First-principles data

| formula | case | method | remark | O K-edge absorption onset at a cross section of 0.25 Mb [eV] | absorption-weighted mean photon energy ⟨E⟩ at the O K edge from 528 to 548 eV [eV] | energy position of peak 1 of 2 in the O K-edge X-ray absorption near-edge structure [eV] | photon energy of O K-edge absorption peak 2 of 2 [eV] |
|---|---|---|---|---|---|---|---|
| low-density amorphous InGaZnO4 (5.24 g/cm³) | O atom (of a hydroxyl; neighbours Ga at 1.86 Å (which has 4 O), Zn at 1.92 Å (4 O); H at 0.982 Å; 0.98 Å from the defect) at interstitial H (charge +1; as a hydroxyl; nearest metals Ga at 2.4 Å, Zn at 2.4 Å, In at 3.1 Å, Ga at 3.3 Å and Ga at 3.3 Å), broadening width 1 eV, energies corrected to reproduce the experimental peak in ZnO | r2SCAN with half a core hole | such values missed their lab check; a learned potential made the glass | 534.64 | 540.25 | 539.2 | 545.9 |